First-principles data

the gas-phase bond fission of BClBr2 yielding BClBr + Br was studied in PBE0-D3(BJ)//ωB97X-D3(BJ) (remark: not checked against measurements), where its bond dissociation energy at 0 K equals 4.21 eV.
Within LAK on r2SCAN geometries, an O atom (bonded to 2 In and 1 Ga; 3.83 Å from the defect) at interstitial H (charge +1; as a hydroxyl; nearest metals Ga at 2.3 Å, Zn at 2.6 Å, Zn at 2.7 Å, Ga at 2.9 Å and In at 3.1 Å) in amorphous InGaZnO4 of low density (5.53 g/cm³) (remark: such values missed their lab check; a learned potential made the glass) is found to have a ¹⁷O quadrupole coupling constant (C_Q) of 4.62 MHz.
N_O in monoclinic hafnium oxide (at the O site with 3 Hf neighbors (average distance 2.08 Å), spin moment 1 μB in the +2 charge state and 0 μB in the +1 charge state, with the +2 charge state in a metastable structure) was studied in HISS (remark: one charge is never the lowest (negative U); such values missed their lab check), where its 0 K emission peak width (FWHM) for capture of a CBM electron by the +2 charge state equals 0.60 eV.
Within r2SCAN ΔSCF on r2SCAN+rVV10 geometries, an N atom (in a molecule with no bond to the surface; bonded to 2 C; accepting an H bond from O) of intact adsorbed imidazole on amorphous SiO2 with 4.1 OH per nm² (coverage 0.69 per nm²) (remark: its lab check passed, but had no case like this; one small patch, and a learned potential made the glass; the surface is metastable, as it has a lower form) is found to have a BE(N 1s) relative to E_vac of the surface prior to adsorption (single-line experimental calibration) of 404.62 eV.
The reaction MoCp2H2 → MoH(C5H5)2* + H* (MoCp2H2 = bis(cyclopentadienyl)dihydridomolybdenum) at a full inhibitor layer of butanethiol (bound by BuSH → C4H9* + S* + ½ H2; 2.7 per nm²) on bare tungsten(110) (1.48 nm² of surface per supercell) was studied in optB88-vdW//r2SCAN+rVV10 (remark: not checked against measurements; a spectator ligand has slipped on or left its metal; the inhibitors move aside, over an unknown barrier), where its reaction energy before product desorption, relative to the separated reactants equals -0.83 eV.
Within ωB97M-V//ωB97X-D3(BJ), the gas-phase electron-impact dissociative ionization e + RuF(OH) → RuF⁺ + OH + 2e (remark: not checked against measurements) is found to have a thermodynamic threshold energy at 0 K of 12.25 eV.
An O atom (bonded to 3 In; to 4 In without the defect; 3.80 Å from the defect) at an O vacancy (charge +2; the missing O was bonded to 3 In; nearest metals In at 2.3 Å, In at 2.3 Å, In at 2.5 Å, In at 3.1 Å and In at 3.2 Å) in In-Ga-Zn oxide (amorphous, 10:1:1 metal atomic ratio) was studied in DFT (r2SCAN) (remark: not checked against measurements; a learned potential made the glass; without the cell's charged background, about 0.2 eV higher per unit of positive charge; with the core hole its sign may differ), where its initial-state ΔBE(O 1s) vs. the O mean in the defect-free film equals -0.14 eV and its defect-induced initial-state shift in the O 1s binding energy of the same atom equals -0.19 eV.
An O atom (bonded to 2 In, 1 Ga and 1 Zn; 2.91 Å from the defect) at an O vacancy holding two H (charge +2; as one H on metal and a hydroxyl; the missing O was bonded to 2 In and 1 Zn; nearest metals In at 2.0 Å, In at 2.1 Å, Zn at 2.3 Å, In at 3.2 Å and Zn at 3.3 Å) in amorphous In-Ga-Zn oxide (In:Ga:Zn = 5:1:3) was studied in DFT (r2SCAN) (remark: such values missed their lab check; a learned potential made the glass), where its ¹⁷O quadrupole coupling constant (C_Q) equals -1.07 MHz and its electric-field-gradient (EFG) asymmetry η equals 0.48.
Within PBEsol ΔSCF on r2SCAN+rVV10 geometries, a Hf atom (in C9H24HfN3; bonded to 3 N, and to 2 N of the surface) of the adsorbed product of the step N-H* + Hf(NEtMe)4 → N-Hf(NEtMe)3* + HNEtMe on Si(100)-2×1 surface saturated with H–Si–Si–NH2 dimers, all oriented the same way within a row (surface coverage 0.85 nm⁻²) (remark: its lab check passed, but had no case like this; its calibration, in a metal, may not carry over; the product may have lower forms; less sure, as electrons probably drifted into a level that the hole pulls down; less sure for a transition metal in a compound) is found to have a BE(Hf 4f7/2) relative to E_vac of the surface prior to adsorption (single-line experimental calibration) of 18.98 eV.
NiAl (CsCl structure) Σ3 (111)[1-10] STGB containing Cl substituted for Al (segregant areal density 1.76 nm^-2) was studied in DFT (PBEsol) (remark: not checked against measurements), where its minimum E_seg with respect to an equivalent bulk NiAl site (negative if bound) equals -0.86 eV.
An O atom (bonded to 3 In and 1 Zn at 1.91 to 2.25 Å) in amorphous In-Ga-Zn oxide (In:Ga:Zn = 4:2:3) (defect-free, quenched sample 6) was studied in DFT (r2SCAN) (remark: such values missed their lab check; a learned potential made the glass), where its ¹⁷O quadrupole coupling constant (C_Q) equals 1.93 MHz and its electric-field-gradient (EFG) asymmetry η equals 0.78.
the loss of one H atom from adsorbed CH3CH2OH to the Mo(110) surface, leaving CH2CH2OH* and H*, at a fluorine precoverage of 10.7 atoms per nm² (slab area 1.12 × 10⁻¹⁴ cm² per cell) was studied in harmonic transition-state theory on rev-vdW-DF2 (remark: this method missed its lab check on clean surfaces' barriers; the layer has a lower arrangement that the search missed; the layer rearranges into a higher form than its reference, and a lower one may exist), where its lg(k_fwd/s⁻¹) at 200 °C equals 3.7, its lg(k_fwd/s⁻¹) at 300 °C equals 5.1, its lg(k_fwd/s⁻¹) at 400 °C equals 6.2 and its log10 of the backward rate constant in site⁻¹ s⁻¹ at 300 °C and unit coverages equals 4.2.